Computed values

the reaction MoCp2Cl2* → Mo(cyclo[CCHCHCHCH])CpCl2* + H* on Mo(110) precovered with 9.1 CO per nm², 1.75 nm² cell | harmonic transition-state theory on r2SCAN+rVV10//rev-vdW-DF2 (remark: the same calculation in rev-vdW-DF2 missed its lab check on clean surfaces' barriers; an adsorbed state may be short-lived; may be too fast, as any rise to the separated fragments isn't counted) | log₁₀ of the forward rate constant k<sub>f</sub> (s⁻¹) at 200 °C 0.0 | log₁₀ of the forward rate constant k<sub>f</sub> (s⁻¹) at 300 °C 2.2 | log₁₀ of the forward rate constant k<sub>f</sub> (s⁻¹) at 400 °C 3.7
β-Ga<sub>2</sub>O<sub>3</sub> (space group C2/m, monoclinic), Li incorporated on the Ga sublattice, charge -1, spin 1/2, on the Ga site with 4 O at a mean 1.84 Å, about Cs symmetry, nucleus: Li with 4 O at 1.83 to 2.03 Å, part of the defect, 2.03 Å from the atom with the most spin | HSE06 hybrid DFT | ⁷Li isotropic hyperfine coupling constant -2.62 MHz | ⁷Li dipolar hyperfine coupling T (A∥ = a<sub>iso</sub> + 2T) 2.97 MHz | e²qQ/h for ⁷Li -0.17 MHz | Voronoi spin population of the atom -0.001 electrons | spin-up minus spin-down p occupation in the atom's PAW sphere -0.001 electrons
amorphous In-Ga-Zn oxide (In:Ga:Zn = 2:1:3), O atom (bonded to 1 In and 2 Zn; 2.98 Å from the defect) at an O vacancy holding one H (charge -1; as H on metal; the missing O was bonded to 1 In and 3 Zn; nearest metals Zn at 2.0 Å, Zn at 2.2 Å, In at 2.2 Å, Zn at 2.4 Å and Zn at 3.2 Å) | HSE06 on r2SCAN geometries (remark: such values missed their lab check; a learned potential made the glass; it may ionize in a larger cell; metals trap two of the electrons, and in HSE06 such forms are almost never as stable as charge +1; the sign means little, as η is near 1) | C_Q(¹⁷O) -3.74 MHz
Ge-Si bond breaking by HF<sub>2</sub>⁻(aq) in SiGe modeled as a GeH<sub>2</sub>F-SiH<sub>3</sub> cluster, +3 explicit H2O, 1 M etchant, associative route, 2nd alternative to the lowest route found | ωB97M-V/SMD//B3LYP-D4 (remark: this method missed its lab check; rough, as a constrained structure stands in for a saddle; ωB97M-V's barriers for Ge and SiGe are far above those from measured etch rates) | Gibbs energy of activation at 25 °C taken as the largest increase from the reactants or any preceding minimum 152.4 kJ mol⁻¹
amorphous SiO<sub>2</sub> slab with an areal density of 4.1 OH per nm², etch step (*O)2Si(OH)2 + HF(g) + NH3(g) → (*O)SiF(OH)2 + *OH + NH3(g) (HF breaking the Si-O back bond, with NH3 as the proton's relay), Si site with initial Si–O bond lengths of 1.60, 1.63, 1.64 and 1.64 Å, cell area 1.45 nm² | HSE06-D3(BJ)//r2SCAN+rVV10 (remark: not checked against measurements; a proton is already shared or passed in the adsorbed state; one patch of a glass that a learned potential made; one site of one small amorphous model; the surface is metastable, as it has a lower form) | co-adsorption energy of both molecules before reaction (negative if bound) -1.76 eV
Pca2₁ Hf<sub>0.5</sub>Zr<sub>0.5</sub>O<sub>2</sub> with Sc on 12.5% and Mo on 6.25% of the cation sites, σ = 0, Hf<sub>13</sub>Zr<sub>13</sub>Sc<sub>4</sub>Mo<sub>2</sub>O<sub>64</sub> SQS (one configuration), monodomain, direction 1 = longest axis, direction 3 = +P defined from the fluorite structure | DFT-LDA (remark: not checked against measurements) | piezoelectric tensor component d<sub>33</sub> -3.2 pm/V | piezoelectric tensor component d<sub>31</sub> -3.1 pm/V | piezoelectric tensor component d<sub>32</sub> -2.6 pm/V | piezoelectric tensor component d<sub>15</sub> -3.9 pm/V | piezoelectric tensor component d<sub>24</sub> 8.8 pm/V | effective d33,f of a film clamped by its substrate, along c -4.99 pm/V
amorphous indium-gallium oxide (1:1 In:Ga), O atom (bonded to 3 In and 1 Ga at 1.99 to 2.38 Å), pristine, quenched model 8 | r2SCAN meta-GGA (remark: such values missed their lab check; a learned potential made the glass) | C_Q(¹⁷O) 1.46 MHz | quadrupolar asymmetry parameter η<sub>Q</sub> 0.60
low-density non-crystalline InGaZnO<sub>4</sub> (mass density 5.53 g/cm³), nearest metal to an H on metal at an O vacancy holding one H (charge -1; with two electrons trapped on metals) | r2SCAN ΔSCF (remark: not checked against measurements; a learned potential made the glass; without the cell's charged background, about 0.2 eV higher per unit of positive charge; some sites may ionize in a larger cell; some sites aren't minima in HSE06; most sites are probably less stable than at charge +1) | In 3d binding energy minus its mean value in the defect-free film (averaged over 4 In sites) -0.03 eV | lowest In 3d chemical shift from the mean indium binding energy in the defect-free film (4 sites where the atom is indium) -0.20 eV | highest In 3d core-level shift among 4 In sites, relative to the mean In 3d binding energy of the defect-free film 0.10 eV